Calculated properties

| Formula | Symmetry | Theory | Remark | Result |
|---|---|---|---|---|
| KVF3 | I4/mcm | r2SCAN+U | - | net magnetic moment 0.00 μB per atom |
| tetragonal K₂TlBrF₄ | P4/mmm | hybrid DFT (HSE06) | - | theoretical least direct gap 1.26 eV |
| tetragonal Cs₂TcBr₄Cl | P4/mmm | r2SCAN+rVV10 | - | formation energy -1.39 eV per atom |
| tetragonal MnBe₂P₂ | P4̄m2 | r2SCAN+rVV10 | - | theoretical least direct gap 1.10 eV |
| cubic Sc₂Ni₆B | Fm3̄m | DFT (r2SCAN) | - | volume 11.8 Å³ per atom |
| tetragonal LiSmO₂ | P4/mmm | DFT (r2SCAN) | 4f moments left out | net magnetic moment 0.00 μB per atom |
| kesterite-type Cu₂ZnSiSe₄ | - | hybrid DFT (HSE06) | - | volume 21.5 Å³ per atom |
| ThV2O6 | I4/mmm | r2SCAN+rVV10 | - | largest atomic moment 0.68 μB; magnetisation 0.00 T; lead of parallel spins over the best other order -19 meV per magnetic atom |
| monoclinic LiH₆AsO₆ | P2₁ | r2SCAN+rVV10 | - | density 3.10 g/cm³; energy above competing phases -7 meV/atom; cohesive energy 3.88 eV/atom |
| MnCrBr4 | P21212 | r2SCAN+U+rVV10 | - | formation energy -1.07 eV per atom |
| Ti2MoSi6 | Fddd | DFT (r2SCAN) | - | formation energy -0.49 eV per atom |
| orthorhombic HfAs₂Te₃ | Cmc2₁ | r2SCAN+rVV10 | - | net magnetic moment 0.00 μB per atom |